{"formula": "Rh10SnPb intermetallic", "sg": "C2/m", "case": "uniaxially strained by -1% along [100]", "xc": "PET-OMat-S (machine-learned potential)", "remark": "without LO-TO splitting", "highest phonon wavenumber at q = 0 (without LO–TO splitting) [1/cm]": 216}
{"formula": "PbGe3Si", "sg": "Imm2", "xc": "PET-OMAD-S (machine-learned potential)", "remark": "without LO-TO splitting", "highest phonon wavenumber at q = 0 (without LO–TO splitting) [1/cm]": 429}
{"formula": "Zr2TaNbGe2 (zirconium tantalum niobium germanide)", "sg": "Immm", "case": "+3% isotropic strain within the (001) plane", "xc": "HSE06", "remark": "without LO-TO splitting", "highest phonon wavenumber at q = 0 (without LO–TO splitting) [1/cm]": 249}
{"formula": "BaAl2Te2Se2", "sg": "Pnc2", "xc": "PBEsol", "remark": "without LO-TO splitting", "highest phonon wavenumber at q = 0 (without LO–TO splitting) [1/cm]": 398}
{"formula": "PtSe", "sg": "R3m", "case": "+1% biaxial strain in the (0001) plane", "xc": "PBEsol", "remark": "without LO-TO splitting", "highest phonon wavenumber at q = 0 (without LO–TO splitting) [1/cm]": 232}
{"formula": "InGa3AlSb5 (indium gallium aluminum antimonide)", "sg": "Imm2", "xc": "PBEsol", "remark": "without LO-TO splitting", "highest phonon wavenumber at q = 0 (without LO–TO splitting) [1/cm]": 321}
{"formula": "In3AlAs4", "sg": "R3m", "xc": "SOGGA", "remark": "without LO-TO splitting", "highest phonon wavenumber at q = 0 (without LO–TO splitting) [1/cm]": 352}
{"formula": "nickel diselenide", "sg": "P-3m1", "case": "+1.2% isotropic strain within the (0001) plane", "xc": "vdW-DF-cx", "remark": "without LO-TO splitting", "highest phonon wavenumber at q = 0 (without LO–TO splitting) [1/cm]": 259}
{"formula": "Cu2In2S3Te", "sg": "C2", "case": "+3.6% shear strain between [100] and [010]", "xc": "PET-MAD-S 1.6+D3(BJ) (machine-learned potential)", "remark": "without LO-TO splitting", "highest phonon wavenumber at q = 0 (without LO–TO splitting) [1/cm]": 313}
{"formula": "Hf2ZrGa3Al6 intermetallic", "sg": "Fmmm", "xc": "HSE06", "remark": "without LO-TO splitting", "highest phonon wavenumber at q = 0 (without LO–TO splitting) [1/cm]": 336}
{"formula": "YSc2AlN4 (yttrium scandium aluminum nitride)", "sg": "R-3m", "xc": "r²SCAN", "remark": "without LO-TO splitting", "highest phonon wavenumber at q = 0 (without LO–TO splitting) [1/cm]": 686}
{"formula": "TaTiN (tantalum titanium nitride)", "sg": "P31m", "xc": "MACE-MPA-0 (machine-learned potential)", "remark": "without LO-TO splitting", "highest phonon wavenumber at q = 0 (without LO–TO splitting) [1/cm]": 519}